DFT results

Formula	Symmetry	System	Theory	Phonon frequency at 50% of cumulative κ_lat (grain size 100 nm) [cm⁻¹]	Phonon frequency at 90% of cumulative κ_lat (grain size 100 nm) [cm⁻¹]
Ba2LaRuO6	C2/m, no. 12	at T = 300 K	r2SCAN meta-GGA	105	333
NiPt2Se6	C2/m	at 300 K	r2SCAN+rVV10	67	114
MnV3O8	Cm	at 600 K	r2SCAN+U	79	327
Sn3As4	P-43m	at 300 K	r2SCAN+rVV10	51	114
Rb2Pt(IO3)6	R-3, no. 148	at T = 600 K	r2SCAN meta-GGA	37	182
ordered CuGa0.5Al0.5Te2	I-4, no. 82	at T = 300 K	r2SCAN+rVV10	49	98
La2YInO6	P2_1/c, no. 14	at T = 300 K	r2SCAN meta-GGA	63	240
Ga2SiTe	I-42d	at 600 K	r2SCAN+rVV10	55	120
BaGaAlSe4	P4/nbm, no. 125	at T = 300 K	r2SCAN+rVV10	56	145
Cu2ZnSnTe3Se	Cm	at 300 K	r2SCAN+rVV10	46	88
La3AgSnS7	P6_3, no. 173	at T = 600 K	r2SCAN meta-GGA	41	84
Sr6MgRu2O12	C2/m, no. 12	at T = 300 K	r2SCAN meta-GGA	70	379